Calculated properties

Q: What does r²SCAN give for orthorhombic VAs in Cmcm, no. 63?
A: The plasma frequency is 2.14 eV, the root-mean-square Fermi velocity is 3.08 ×10⁵ m/s, the ρ0λ product is 35.5 ×10⁻¹⁶ Ω m², the plasma frequency along the direction where it is lowest is 1.75 eV, the maximum plasma frequency is 2.64 eV and the ρλ product along the best axis is 24.7 ×10⁻¹⁶ Ω m².

Task: estimate the r2SCAN+rVV10 result for rhombohedral Y8BiAs3Te4 in R-3m, no. 166.
Answer: occupied Te 5p band center relative to the Fermi level -4.18 eV

Q: What does r²SCAN give for CrMnPd6 in P4/mmm?
A: The Vzz(Cr) is 0.50 ×10²¹ V/m², the electric field gradient asymmetry η at the chromium nucleus is 0.00, the unsigned quadrupole coupling constant (QCC) of Cr is 1.83 MHz, the highest Cr NQR frequency is 0.916 MHz, the Vzz(Mn) is 0.07 ×10²¹ V/m² and the electric field gradient asymmetry η at the manganese nucleus is 0.00.

Q: What does r2SCAN+rVV10 give for monoclinic KMgScS3 in P21/m, no. 11?
A: The unsigned quadrupole coupling constant (QCC) of Mg is 4.94 MHz, the highest Mg NQR frequency is 1.42 MHz, the Vzz(Sc) is 1.66 ×10²¹ V/m², the electric field gradient asymmetry η at the scandium nucleus is 0.73, the unsigned quadrupole coupling constant (QCC) of Sc is 8.84 MHz and the highest Sc NQR frequency is 1.79 MHz.

Task: estimate the HSE06 result for TaF5 in Cc.
Answer: theoretical bandgap 7.92 eV

Task: estimate the r²SCAN result for orthorhombic RbPd2F5 in Imma, no. 74.
Answer: bulk modulus K 38 GPa

Task: estimate the r²SCAN result for GdCuO3 in Pnma.
Answer: modulus of elasticity in shear 61.2 GPa, Young's modulus of elasticity 159 GPa, Poisson ratio 0.30, ρ_calc 7.69 g/cc, hydrostatic bulk modulus 117 GPa and universal anisotropy 1.0

Task: estimate the r²SCAN result for trigonal Fe2Co in P-3m1, no. 164.
Answer: μ_0M_s 2.45 T and electron spin polarisation at εF -32 %
Experimentally, Fe2Co (phase not stated) has a saturation magnetisation of 2.43 T (298 K, saturation induction, approximate composition).

Task: estimate the r2SCAN shifted to the HSE06 gap result for CsAlGeO4 in Imm2.
Answer: refractive index in the long-wavelength limit 1.61, high-frequency dielectric constant 2.60, index of refraction n for 589 nm light 1.63, long-wavelength birefringence 0.008, Δn(589 nm) 0.009 and Abbe number (νd) 59

Q: What does r²SCAN give for tetragonal LaCuP2 in P4/nmm, no. 129?
A: The unsigned quadrupole coupling constant (QCC) of Cu is 4.61 MHz and the highest Cu NQR frequency is 2.31 MHz.

Q: What does r2SCAN+rVV10 give for triclinic C38H28N2O8 in P-1, no. 2?
A: The n-type DOS effective mass is 4.6 mₑ, the effective density of states for electrons at room temperature is 2.5e+20 cm^-3, the energy separation between the two lowest conduction bands is 0.69 eV, the effective mass (holes) is 21 mₑ, the hole density-of-states effective mass is 9.0 mₑ and the Nv at room temperature is 6.8e+20 cm^-3.

Q: What does r²SCAN give for MgAu4Zn2Sn in R-3m?
A: The average QTAIM charge of Mg is 1.65 e, the average QTAIM charge of Au is -0.84 e, the average QTAIM charge of Zn is 0.51 e and the average QTAIM charge of Sn is 0.68 e.

Task: estimate the r²SCAN result for orthorhombic ordered Sr0.5Ca1.5Pt in Pmc21, no. 26.
Answer: bulk modulus K 47 GPa

Task: estimate the r2SCAN+rVV10 result for La8GeP3Te4 in R-3m.
Answer: interband imaginary permittivity ε″ at 3 eV 7.1 and interband imaginary permittivity ε″ at 5 eV 8.9

Task: estimate the r²SCAN result for Ni3Zn7 in C2/m.
Answer: perceptual lightness L* 72, CIELAB a* 3, CIE 1976 b* coordinate -5 and C* (CIELAB color) 6

Task: estimate the r²SCAN result for monoclinic Li3NpSn2S6 in C2/m, no. 12.
Answer: resistivity–mean free path product along the worst axis 97.8 ×10⁻¹⁶ Ω m²

Task: estimate the r²SCAN result for orthorhombic SrNi6Sn6 in Immm, no. 71.
Answer: Ni 3d orbital occupancy per atom 9.0, occupied Ni 3d band center relative to the Fermi level -1.81 eV, Sn 5s orbital occupancy per atom 1.5, occupied Sn 5s band center relative to the Fermi level -7.79 eV, Sn 5p orbital occupancy per atom 2.9 and occupied Sn 5p band center relative to the Fermi level -3.69 eV

Q: What does r2SCAN+U give for cubic Ba2FeTiO6 in Fm-3m, no. 225?
A: The Ti local moment is 0.05 Bohr magnetons.

Task: estimate the r²SCAN result for orthorhombic MoCrAs2 in Pmc21, no. 26.
Answer: modulus of elasticity in shear 79.3 GPa, Young's modulus of elasticity 192 GPa, Poisson ratio 0.21, ρ_calc 7.59 g/cc, hydrostatic bulk modulus 110 GPa and universal anisotropy 0.63

Q: What does r2SCAN+rVV10 give for tetragonal Sn4SbTe3 in I4/mmm, no. 139?
A: The spectral width of the hyperbolic regime is 0.00 eV and the absorptive part ε2 of the interband dielectric function averaged from 800 to 2500 nm is 49.

Q: What does r²SCAN give for trigonal Hf3VGa2N2 in P3m1, no. 156?
A: The average QTAIM atomic volume of Hf is 13.6 Å³, the average QTAIM atomic volume of V is 10.4 Å³, the average QTAIM atomic volume of Ga is 21.4 Å³ and the average QTAIM atomic volume of N is 11.5 Å³.

Task: estimate the r²SCAN result for cubic BiTi4S8 in F-43m, no. 216.
Answer: magnetic moment 0.23 Bohr magnetons per atom

Task: estimate the r²SCAN result for monoclinic Ca3Cu2Ga4 in C2/m, no. 12.
Answer: average QTAIM atomic volume of Ca 13.9 Å³, average QTAIM atomic volume of Cu 21.8 Å³ and average QTAIM atomic volume of Ga 24.6 Å³

Task: estimate the r2SCAN+rVV10 result for rhombohedral Pb9(ClO4)2F16 in R-3, no. 148.
Answer: n-type DOS effective mass 5.1 mₑ, effective density of states for electrons at room temperature 2.9e+20 cm^-3, energy separation between the two lowest conduction bands 0.15 eV, effective mass (holes) 24 mₑ, hole density-of-states effective mass 10 mₑ and Nv at room temperature 8.3e+20 cm^-3